DFT results

1. 4H-SiC, Vac<sub>Si</sub>–C<sub>Si</sub> complex, 4H polytype, charge -1, spin 3/2, on the hexagonal site of Si and the quasi-cubic site of Si, about Cs symmetry, nucleus: C with 4 C at 1.57 to 1.69 Å, part of the defect, 1.57 Å from the atom with the most spin: HSE isotropic HFCC for ¹³C -9.90 MHz, dipolar part of the ¹³C hyperfine interaction, (A∥ − A<sub>iso</sub>)/2 0.35 MHz, Voronoi spin population of the atom -0.012 electrons, s-orbital spin population in the atom's PAW sphere -0.005 electrons, p-orbital spin population in the atom's PAW sphere -0.020 electrons